Simulation summary

BaPdThSe3 (space group Cmcm) by r2SCAN + spin-orbit coupling => valence spin splitting 0.00 meV, valence spin splitting coefficient α 0.00 eV Å, conduction spin splitting 0.00 meV, conduction spin splitting coefficient α 0.00 eV Å
triclinic C7H13N5 (space group P-1) by r2SCAN + spin-orbit coupling => valence spin splitting 0.00 meV, valence spin splitting coefficient α 0.00 eV Å, conduction spin splitting 0.00 meV, conduction spin splitting coefficient α 0.00 eV Å
triclinic C21H16OS (space group P-1) by r2SCAN + spin-orbit coupling => valence spin splitting 0.00 meV, valence spin splitting coefficient α 0.00 eV Å, conduction spin splitting 0.00 meV, conduction spin splitting coefficient α 0.00 eV Å
RaPa2S6 (space group P-31m) by r2SCAN + spin-orbit coupling => valence spin splitting 0.00 meV, valence spin splitting coefficient α 0.00 eV Å, conduction spin splitting 0.00 meV, conduction spin splitting coefficient α 0.00 eV Å
orthorhombic KNa2MgH5 (space group Immm) by r2SCAN + spin-orbit coupling => valence spin splitting 0.00 meV, valence spin splitting coefficient α 0.00 eV Å, conduction spin splitting 0.00 meV, conduction spin splitting coefficient α 0.00 eV Å
monoclinic RbGaBP2O8(OH) (space group P21/c) by r2SCAN + spin-orbit coupling => valence spin splitting 0.00 meV, valence spin splitting coefficient α 0.00 eV Å, conduction spin splitting 0.00 meV, conduction spin splitting coefficient α 0.00 eV Å
C8H8Br2N2O3 (space group Cc) by r2SCAN + spin-orbit coupling => valence spin splitting 21 meV, valence spin splitting coefficient α 0.17 eV Å, conduction spin splitting 0.00 meV
rhombohedral NaSn2(AsO4)3 (space group R-3c) by r2SCAN + spin-orbit coupling => valence spin splitting 0.00 meV, valence spin splitting coefficient α 0.00 eV Å, conduction spin splitting 0.00 meV, conduction spin splitting coefficient α 0.00 eV Å